| compound | space group | system | functional | remark | top zone-centre optical mode [cm-1] |
|---|---|---|---|---|---|
| tetragonal indium gallium nitride InGa$_{3}$N$_{4}$ | P$\bar{4}$m2 | (001) plane strained biaxially by +2.4% | PBEsol | without LO-TO splitting | 635 |